Compound, Symmetry, System, Method, Remark, Electron effective mass m* [m_0]
barium aluminum tantalate, "P4/mmm, #123", (001) in-plane biaxial strain of -2%, r²SCAN, doubtful, 0.42
Rb5NaSe3, P-62m, -, PBEsol, -, 0.25
BN, P-6m2, -3% biaxial strain in the (0001) plane, LDA, -, 0.77
demicheleite-(I) (bismuth sulfoiodide), -, uniaxially strained by -1.5% along [100], LDA, -, 0.26